Simulation summary

| Crystal | System | Theory | Remark | Log10 of the uptake rate on Pt(111) over that on SiO2 (250 °C) | Log10 of the uptake rate on Pt(111) over that on SiO2 (350 °C) |
|---|---|---|---|---|---|
| bare Pt(111) as against amorphous SiO₂ with 4.1 × 10¹⁴ OH/cm² | initial uptake of dichlorobis(cyclopentadienyl)hafnium with no inhibitor, at 10 Pa precursor | transition-state theory on optB88-vdW//r²SCAN+rVV10 (no better than guessing on published processes) | r2SCAN+rVV10 missed its lab check on sticking probabilities; first steps on ideal surfaces, not a film's selectivity; one patch of a glass that a learned potential made; the reference surface relaxed to a lower form; the slab has a lower form; this approach missed its lab check on selectivity; uptake on Pt(111) may be too high; uptake on SiO2 may be too low | 2.2 | 2.9 |